Compound & Space group & System & Theory & Remark & Formation energy [eV] \\
\hline
Sc$_{3}$Ge$_{4}$ & Cmcm, No. 63 & neutral germanium-site vacancy (next to 2 Ge and 7 Sc), 42-atom cell, Ge-rich & GGA-PBEsol & - & 1.80 \\
AgTl$_{3}$Te$_{2}$ & P2$_{1}$/c, No. 14 & neutral thallium-on-silver antisite defect, 24-atom cell, from the pure elements & HSE & doubtful: it includes the strain energy of another functional's geometry & 0.44 \\
InAl$_{2}$As$_{3}$ & P1, No. 1 & neutral aluminum-on-indium antisite defect (site 2 of 2), 24-atom cell, from the pure elements & PET-OMat-S+D3(BJ) (machine-learned potential) & - & -0.56 \\
Al$_{3}$PAs$_{2}$ & Pm, No. 6 & neutral arsenic-site vacancy (site 3 of 4), 48-atom cell, from the pure elements & optB86b-vdW & doubtful: it includes the strain energy of another functional's geometry & 3.89 \\